Calculated properties

Within PBEsol, rhombohedral NiRh4 (R-3m) is found to have a formation energy of 0.03 eV per atom.
Within LDA, a neutral strontium-site vacancy (V_Sr) (site 2 of 2) in trigonal Al2NbSr3O9 (P-3m1) (45 atoms per supercell, pure elements as reference) (remark: doubtful: it includes the strain energy of another functional's geometry) is found to have a formation energy of 9.86 eV.
A substitutional indium impurity at the cadmium site (In_Cd) (site 1 of 2) in triclinic Sn3Cd2MgO6 (P1) (1 out of 4) was studied in PBEsol+D3(BJ) (remark: doubtful: it includes the strain energy of another functional's geometry), where its substitution energy equals 0.43 eV.
Within LDA, a neutral native fluorine interstitial (F_i) in rhombohedral MnHgF6 (R-3) (32 atoms per supercell, pure elements as reference) (remark: doubtful: it includes the strain energy of another functional's geometry) is found to have a formation energy of 0.63 eV.
Within MACE-MPA-0+D3(BJ) (machine-learned potential), a substitutional arsenic impurity at the sulfur site (As_S) (site 1 of 4) in monoclinic HgCdSSe (Cm) (1 out of 8) is found to have a substitution energy of 1.32 eV.
orthorhombic InAlHf6P2 (Amm2) was studied in HSEsol, where its calculated band gap equals 0.00 eV.
Within r2SCAN+SOC, a substitutional arsenic impurity at the tellurium site (As_Te) in rhombohedral InAgSeTe (R3m) (1 out of 7) (remark: doubtful: it includes the strain energy of another functional's geometry) is found to have a substitution energy of 0.70 eV.
the (1 0 0) tetragonal Pt7MnSi2 surface (I4/mmm) (d_slab = 5.9 Å) was studied in PBEsol (remark: not the ground state), where its calculated band gap equals 0.00 eV.
Within r2SCAN, the (1 1 0) orthorhombic AuZr3C surface (Cmcm) (d_slab = 9.7 Å) is found to have a surface energy of 2.07 J/m².
Within HSE06, a neutral lead-site vacancy (V_Pb) (site 1 of 4) in monoclinic Pb7S2Se5 (C2/m) (42-atom simulation cell) is found to have a calculated widest gap near the Fermi level of 0.794 eV and a calculated gap between filled and empty levels of 0.000 eV.
SrPtCuAl5 (Imm2) was studied in vdW-DF3-opt1, where its density of states within about 0.4 eV of the Fermi level equals 0.284 states/eV per atom.
tetragonal Mo3Ta2 (P4/mmm) was studied in r2SCAN, where its lattice constant a equals 3.201 Å and its lattice constant c equals 16.05 Å.